First-principles data

trigonal C6H18Cl2MnN18O4 (P3, #143) by r2SCAN+rVV10 => bulk over shear modulus 4.13, longitudinal sound speed 3.91 km/s, transverse sound speed 1.67 km/s, mean sound speed 1.89 km/s, Debye temperature 268 K, minimum lattice thermal conductivity 0.91 W/(m K)
Sc3RhGa5 (Amm2) by r2SCAN (remark: metallic, and in good metals electrons carry most of the heat) => bulk over shear modulus 1.66, longitudinal sound speed 5.44 km/s, transverse sound speed 3.14 km/s, mean sound speed 3.49 km/s, Debye temperature 401 K, minimum lattice thermal conductivity 0.97 W/(m K)